Compound	Symmetry	System	Functional	Remark	Result
Mg2Ag9Sn	P4/mmm	-	r2SCAN	metallic, and in good metals electrons carry most of the heat	ratio of bulk to shear moduli (K/G) 3.31; longitudinal acoustic velocity 3.75 km s⁻¹; transverse sound velocity 1.74 km s⁻¹; Debye velocity 1.96 km s⁻¹; characteristic Debye temperature Θ 223 K; minimal lattice thermal conductivity (k_min) 0.59 W/m·K
ordered Ba2Sr0.25Ca0.75WO6	P-1	-	r2SCAN	-	distance between the nearest tungsten and oxygen atoms 1.91 Å; distance between the nearest calcium and oxygen atoms 2.29 Å; distance between the nearest strontium and oxygen atoms 2.38 Å; distance between the nearest barium and oxygen atoms 2.73 Å
Ti2SnTaO8	Cmmm	119Sn Mössbauer spectrum	r2SCAN	-	isomer shift at Sn nuclei (CaSnO3 or SnO2 standard) 0.24 mm/s; Sn quadrupole splitting 0.79 mm/s; principal component of the electric field gradient at the tin site -8.83 ×10²¹ V/m²; EFG asymmetry (Sn) 0.71
Sr2CuRuO6	I4/m	-	r2SCAN	-	ratio of bulk to shear moduli (K/G) 2.10; longitudinal acoustic velocity 6.15 km s⁻¹; transverse sound velocity 3.32 km s⁻¹; Debye velocity 3.70 km s⁻¹; characteristic Debye temperature Θ 481 K; minimal lattice thermal conductivity (k_min) 1.4 W/m·K
Sc3Mg4Pd4	Immm	-	r2SCAN	-	mean atoms-in-molecules (AIM) charge on Sc 1.52 e; mean atoms-in-molecules (AIM) charge on Mg 1.40 e; mean atoms-in-molecules (AIM) charge on Pd -2.54 e
Sr2PdGe2	C2/m	-	r2SCAN	-	average Bader volume per Sr atom 20.4 Å3; average Bader volume per Pd atom 27.4 Å3; average Bader volume per Ge atom 30.7 Å3
Sc2Hf2N3	C2/m	-	r2SCAN	-	E_form -1.79 eV per atom
C15H17ClN2O	P-1	-	r2SCAN+rVV10	-	average volume per atom 9.0 A^3/atom
Mg3AuAl3Si2	P-62m	-	r2SCAN	-	principal component of the electric field gradient at the magnesium site -0.47 ×10²¹ V/m²; EFG asymmetry (Mg) 0.43; magnitude of e²qQ/h at the Mg site 2.27 MHz; frequency of the uppermost Mg NQR line 0.660 MHz; principal component of the electric field gradient at the aluminum site 0.57 ×10²¹ V/m²; EFG asymmetry (Al) 0.52
Rh2AuSi4	R-3m	-	r2SCAN	-	real permittivity ε′ at 633 nm -2.5; imaginary part of the dielectric function at 633 nm 9.6
diindium tritelluride (In2Te3)	P-3m1	-	r2SCAN+rVV10	-	(ρλ)_max (worst transport axis) 46.6 ×10⁻¹⁶ Ω m²
NaHI2	Pnma	-	r2SCAN+rVV10	-	E_form -0.70 eV per atom
Zn8GaAl6	P-3	-	r2SCAN	-	plasma energy 7.02 eV; Fermi-surface rms average of v_F 9.54 ×10⁵ m/s; resistivity–mean free path product (ρλ) 10.2 ×10⁻¹⁶ Ω m²; minimum plasma frequency 6.98 eV; maximum plasma energy ħω_p 7.11 eV; resistivity–mean free path product along the best axis 9.71 ×10⁻¹⁶ Ω m²
C12H24Ca2N6NiO24	P-1	-	r2SCAN+U+rVV10	-	m_e* (11° from [100]) 26 m₀
lithium barium phosphate (LiBaPO4)	P6_3	-	r2SCAN	-	E_hull 8 meV atom⁻¹; cohesive energy of the solid 5.55 eV per atom; density ρ 4.03 g/cm³
BaBiCuSe3	P2_1/m	-	r2SCAN shifted to the HSE06 gap + SOC	-	long-wavelength refractive index 3.06; high-frequency dielectric constant ε_∞ 9.35; refractive index at 589 nm 3.54; static electronic birefringence 0.237; birefringence Δn at 589 nm 0.359; photon energy hν at the 1 per micron onset of direct absorption 1.22 eV
MgZr2Pd2Zn2	C2/m	-	r2SCAN	-	incompressibility 122 GPa
Y2Ti2O5Te2	I4/mmm	-	r2SCAN+rVV10	-	Te 5s PDOS per atom integrated over occupied states 1.7; centre of gravity of the occupied Te 5s states with respect to the Fermi energy -10.41 eV; Te 5p PDOS per atom integrated over occupied states 4.5; centre of gravity of the occupied Te 5p states with respect to the Fermi energy -1.82 eV
Sn4SiTe6	Cc	-	r2SCAN+rVV10	-	Te 5p PDOS per atom integrated over occupied states 4.3; mean energy of the filled tellurium 5p states measured from the valence band edge -2.77 eV
La2Ti2SiO9	C2/m	-	r2SCAN	-	hole mass along the b-axis 1.8 m₀; hole mass 2° off the a-axis 7.2 m₀; hole effective mass at 2° from the normal to the ab plane 46 m₀
K3Co2Cl8	P-1	-	r2SCAN+U+rVV10	-	average volume per atom 27.4 A^3/atom
La6As4P	Cmcm	-	r2SCAN+rVV10	-	computed band gap 0.00 eV
Np2N2Se	P-3m1	-	r2SCAN shifted to the HSE06 gap	-	refractive index perpendicular to the c axis at 589 nm 5.45; refractive index along the c axis at 589 nm 3.56
SrGa2PaI8	P2/m	-	r2SCAN+rVV10	-	volume magnetization μ_0M 0.023 T